Calculated properties

With HSE06, we obtain for As-site Te complexed with As-site Te in zinc blende aluminum arsenide [F4̄3m, No. 216] (remark: the host may rearrange around Te_As–Te_As(0)) a binding energy of the complex (Te(As)⁺ + Te(As)⁺ + 2 e⁻ -> (Te(As)–Te(As))⁰, positive if bound) of -0.01 eV.
Calculations on the (0001) facet of NiPtF₆ [R3̄, No. 148] (top layer half a plane of Ni, then 3 F, from the bulk band edges) with HSE06 yield a CBM depth below vacuum of 6.85 eV.
Calculations on a neutral O vacancy defect in magnesium pyroborate [P1̄, No. 2] (2i, frac. coords. 0.06 0.86 0.3, μ_O at the O-rich limit) with r²SCAN yield a formation energy of 6.19 eV.
Calculations on the (001) surface of AgAl5Se8 [P-42m] (ending in half a plane of Ag over 2 Se) with r2SCAN+rVV10 yield an Ag surface-atom displacement along the outward normal, referenced to the slab center of -1.11 angstrom.